r2SCAN gives phosphorus incorporated on the selenium sublattice (site 1 of 2) in WSeS (P-1, No. 2) (1 in every 8 substituted) (remark: doubtful: it includes the strain energy of another functional's geometry) a ΔE$_{sub}$ of 1.37 eV. PBE predicts that strontium incorporated on the barium sublattice (5-fold site) in Ba-Al-Pb compound Ba$_5$Al$_5$Pb (P-6m2, No. 187) (1 in every 15 substituted) has a ΔE$_{sub}$ of -0.05 eV. SevenNet-l3i5 (machine-learned potential) predicts that bismuth incorporated on the titanium sublattice in Zr$_2$TiSiO$_8$ (I-4m2, No. 119) (1 in every 4 substituted) has a ΔE$_{sub}$ of 7.84 eV. r2SCAN gives antimony incorporated on the silicon sublattice (site 2 of 2) in ordered Sn$_{0.25}$Si$_{0.25}$Ge$_{0.5}$ (R3m, No. 160) (1 in every 8 substituted) (remark: doubtful: it includes the strain energy of another functional's geometry) a ΔE$_{sub}$ of 0.49 eV. MACE-MPA-0 (machine-learned potential) gives gold incorporated on the cobalt sublattice in Ta-Co compound TaCo$_2$ (Fd-3m, No. 227) (1 in every 16 substituted) a ΔE$_{sub}$ of 1.18 eV. PBEsol gives titanium incorporated on the indium sublattice in ordered In$_{0.25}$Al$_{0.75}$N (P3m1, No. 156) (1 in every 4 substituted) a ΔE$_{sub}$ of -2.70 eV. r2SCAN gives lanthanum incorporated on the yttrium sublattice in yttrium antimonide (YSb) (F-43m, No. 216) (1 in every 16 substituted) a ΔE$_{sub}$ of -0.20 eV. MACE-MPA-0 (machine-learned potential) predicts that Ge substituting for Si (site 2 of 4) in SiO2 (P1) (1 in 8) has a ΔE$_{sub}$ of 3.57 eV. PBE gives lead incorporated on the tin sublattice in Mg-Cu-Sn compound MgCu$_2$Sn (P6$_3$/mmc, No. 194) (1 in every 6 substituted) a ΔE$_{sub}$ of 0.59 eV. PBE gives germanium incorporated on the gallium sublattice in indium gallium oxide (InGaO$_3$) (P6$_3$/mmc, No. 194) (1 in every 6 substituted) (remark: doubtful) a ΔE$_{sub}$ of 1.46 eV. MACE-MPA-0 (machine-learned potential) predicts that Cl substituting for Te (site 2 of 2) in Hf4TaS6Te4 (P-3m1) (1 in 16) (remark: doubtful: it includes the strain energy of another functional's geometry) has a ΔE$_{sub}$ of -1.50 eV. PBE predicts that antimony incorporated on the sulfur sublattice in ordered CdS$_{0.5}$Se$_{0.5}$ (P3m1, No. 156) (1 in every 9 substituted) has a ΔE$_{sub}$ of 2.31 eV.